Computed values

compound; case; functional; remark; result
silicon (amorphous, hydrogenated, 10 at.% H, cell formula H₁₂Si₁₀₈); reaction Si-Si + NH3 → Si-NH2 + H-Si of one molecule with one Si-Si bond, at one 2.37 Å bond picked as typical, with the attacked Si bonded to 4 Si, and the leaving Si to 4 Si at angles of 90°, 96° and 116° to the bond, in the product; r²SCAN+rVV10; "a learned potential made the glass; other bonds change too"; "distance between the attacked and leaving Si atoms 3.38 angstrom; r(Si_attacked–N_molecule) 1.81 angstrom; distance of the transferred hydrogen atom from the molecule's nitrogen atom 3.50 angstrom; r(leaving Si···transferred H) 1.55 angstrom"
hydrogenated amorphous silicon carbide (a-SiC:H, 42 at.% H, Si₄₀C₄₄H₆₀ cell); reaction Si-Si + HCl → Si-Cl + H-Si of one molecule with one Si-Si bond, at one 2.28 Å bond picked for a low transition state, with the attacked Si bonded to 2 C and 2 Si, and the leaving Si to 3 C and 1 Si at angles of 103°, 112° and 117° to the bond, with the molecule beside it, before it reacts; r²SCAN+rVV10; the glass is a bond-switching model; "distance between the attacked and leaving Si atoms 2.28 angstrom; r(Si_attacked–Cl_molecule) 4.92 angstrom; distance of the transferred hydrogen atom from the molecule's chlorine atom 1.31 angstrom; r(leaving Si···transferred H) 5.00 angstrom"
amorphous Si₄₀O₇₀ (SiOₓ, x = 1.75); reaction Si-Si + H2O → Si-OH + H-Si of one molecule with one Si-Si bond, at one 2.35 Å bond picked for a low product and as typical, with the attacked Si bonded to 3 O and 1 Si, and the leaving Si to 3 O and 1 Si at angles of 102°, 103° and 132° to the bond, in the product; r²SCAN+rVV10; the glass is a bond-switching model; "distance between the attacked and leaving Si atoms 3.77 angstrom; r(Si_attacked–O_molecule) 1.63 angstrom; distance of the transferred hydrogen atom from the molecule's oxygen atom 4.03 angstrom; r(leaving Si···transferred H) 1.46 angstrom"
amorphous Si₄₄O₆₆ (SiOₓ, x = 1.5); reaction Si-Si + HF → Si-F + H-Si of one molecule with one Si-Si bond, at one 2.33 Å bond picked for a low transition state, with the attacked Si bonded to 2 O and 2 Si, and the leaving Si to 2 O and 2 Si at angles of 101°, 111° and 122° to the bond, with the molecule beside it, before it reacts; r²SCAN+rVV10; the glass is a bond-switching model; "distance between the attacked and leaving Si atoms 2.34 angstrom; r(Si_attacked–F_molecule) 3.41 angstrom; distance of the transferred hydrogen atom from the molecule's fluorine atom 0.95 angstrom; r(leaving Si···transferred H) 2.61 angstrom"